Computed values

Rb3HfF7 [P4/mbm], species: RbF, start: crystal / r²SCAN / mass that it can give off as RbF 55.2 %